[ωB97M-V/C-PCM//B3LYP-D4] Si-Si oxidation in the SiH₂(SiH₃)-SiH₃ silicon cluster model by H₂O₂(aq), 1 further explicit water, etchant at 1 mol/L, multistep oxidation (remark: this method missed its lab check): Gibbs energy of activation at 25 °C taken as the largest increase from the reactants or any preceding minimum = 149.4 kJ mol⁻¹, log10 of the per-bond transition state theory rate in s⁻¹ at 25 °C in 1 M etchant = -13.4
[r2SCAN-D4/SMD//B3LYP-D4] cleavage of the Si–H bond in the Si(OSiH₃)(SiH₃)₂–H cluster model of native silicon oxide by HF₂⁻ in aqueous solution, 3 further explicit waters, etchant at 1 mol/L, associative path (remark: this method missed its lab check): Gibbs energy of activation at 25 °C taken as the largest increase from the reactants or any preceding minimum = 52.7 kJ mol⁻¹, log10 of the per-bond transition state theory rate in s⁻¹ at 25 °C in 1 M etchant = 3.6
[LC-ωPBE-D3(BJ)/SMD//B3LYP-D4] Si-N cleavage reaction in silicon nitride wet etching by aqueous H₂F₃⁻ (model cluster Si(NH₂)(OH)₂-N(SiH₃)₂), 3 further explicit waters, etchant at 1 mol/L, associative path (remark: this method missed its lab check; probably overstates the barrier, as another protonated group would leave first; ωB97M-V's Si-N barriers are far below those from measured etch rates): ΔG‡ at 25 °C (maximum rise in G from the reactants or any prior on- or off-path minimum) = 31.6 kJ mol⁻¹, log10 of the per-bond transition state theory rate in s⁻¹ at 25 °C in 1 M etchant = 7.3
[PBE0-D3(BJ)/SMD//B3LYP-D4] aqueous cleavage of the Si-Ge bond of SiH2-Ge on an edge of a ten-atom cage cut from silicon and capped with H, as on a (100) face, with Si elsewhere (a cluster model of SiGe) by water, 3 further explicit waters, in pure water, direct path with no adduct (remark: this method missed its lab check; ωB97M-V's barriers for Ge and SiGe are far above those from measured etch rates): Gibbs energy of activation at 25 °C taken as the largest increase from the reactants or any preceding minimum = 94.4 kJ mol⁻¹, log₁₀(k_TST/s⁻¹) per bond (pure H₂O, 25 °C) = -3.7
[ωB97M-V/SMD//B3LYP-D4] the aqueous cleavage of the Si-N bond of SiH(OH)2-NHSiH3 (a cluster model of silicon nitride) by H2PO4⁻, 3 further explicit waters, etchant at 1 mol/L, associative path (remark: this method missed its lab check; ωB97M-V's Si-N barriers are far below those from measured etch rates): Gibbs energy of activation at 25 °C taken as the largest increase from the reactants or any preceding minimum = 58.0 kJ mol⁻¹, log10 of the per-bond transition state theory rate in s⁻¹ at 25 °C in 1 M etchant = 2.6, log10 of the dilute-limit bimolecular TST rate constant per bond in M⁻¹ s⁻¹ at 25 °C = 2.6
[ωB97M-V/C-PCM//B3LYP-D4] Si-N cleavage reaction in silicon nitride wet etching by aqueous H₂F₃⁻ (model cluster Si(NH₂)₂(OH)-N(SiH₃)₂), 3 further explicit waters, etchant at 1 mol/L, an alternative to the lowest path found, associative path (remark: this method missed its lab check; the vibrations don't confirm a saddle; ωB97M-V's Si-N barriers are far below those from measured etch rates): Gibbs energy of activation at 25 °C taken as the largest increase from the reactants or any preceding minimum = 86.4 kJ mol⁻¹
[ωB97M-V/SMD//B3LYP-D4] Si-H bond cleavage in SiH(GeH₃)₂-H (SiGe cluster model) by aqueous NH₂O⁻, 3 further explicit waters, etchant at 1 mol/L, an alternative to the lowest path found, associative path (remark: this method missed its lab check; rough, as a constrained structure stands in for a saddle): Gibbs energy of activation at 25 °C taken as the largest increase from the reactants or any preceding minimum = 81.7 kJ mol⁻¹
[PBE0-D3(BJ)/SMD//B3LYP-D4] oxidation of the In–Sb bond in the InSb cluster model InCl₂(H₂O)-SbH₂ by H₂O₂ in aqueous solution, 3 further explicit waters, etchant at 1 mol/L, a second alternative to the lowest path found, multistep oxidation (remark: this method missed its lab check; rough, as a constrained structure stands in for a saddle; a closed shell was kept, though an open one is lower; the metal has fewer neighbors than in many solids, so may react far more easily than its film; the metal may hold too few waters; ωB97M-V's barriers on metals are below measured ones): Gibbs energy of activation at 25 °C taken as the largest increase from the reactants or any preceding minimum = 109.8 kJ mol⁻¹
[ωB97M-V/C-PCM//B3LYP-D4] the aqueous cleavage of the Ge-O bond of Ge(OH)3-OSiH3 (a cluster model of SiGe's oxide) by water, 4 further explicit waters, in pure water, associative path (remark: this method missed its lab check): Gibbs energy of activation at 25 °C taken as the largest increase from the reactants or any preceding minimum = 60.4 kJ mol⁻¹, log₁₀(k_TST/s⁻¹) per bond (pure H₂O, 25 °C) = 2.2
[PBE0-D3(BJ)/SMD//B3LYP-D4] H₂SO₄-assisted hydrolysis of the Si–O bond in the SiO₂ cluster model Si(OSiH₃)₃-OH in aqueous solution, 3 further explicit waters, etchant at 1 mol/L, its parts already together, associative path (remark: this method missed its lab check): Gibbs energy of activation at 25 °C taken as the largest increase from the reactants or any preceding minimum = 80.1 kJ mol⁻¹, log₁₀(k_TST/s⁻¹) per bond (25 °C, [preassociated etchant] = 1 M) = -1.2
[PBE0-D3(BJ)/SMD//B3LYP-D4] HCl attack on an Al(OH)₂(H₂O)-NHAl(OH)₂(H₂O) cluster representing AlN with Al–N bond rupture in aqueous medium, 3 further explicit waters, etchant at 1 mol/L, its parts already together, direct path with no adduct (remark: this method missed its lab check; the metal has fewer neighbors than in many solids, so may react far more easily than its film; the metal may hold too few waters; ωB97M-V's barriers on metals are below measured ones; forms with a further bridge, which can be much lower, were left out): Gibbs energy of activation at 25 °C taken as the largest increase from the reactants or any preceding minimum = 58.5 kJ mol⁻¹, log₁₀(k_TST/s⁻¹) per bond (25 °C, [preassociated etchant] = 1 M) = 2.5
[ωB97M-V/C-PCM//B3LYP-D4] Si–O bond cleavage in Si(OH)F₂-OSiH₃ (a cluster model of SiO₂) by OH⁻ in aqueous solution, 2 further explicit waters, etchant at 1 mol/L, associative path (remark: this method missed its lab check): Gibbs energy of activation at 25 °C taken as the largest increase from the reactants or any preceding minimum = 54.1 kJ mol⁻¹, log10 of the per-bond transition state theory rate in s⁻¹ at 25 °C in 1 M etchant = 3.3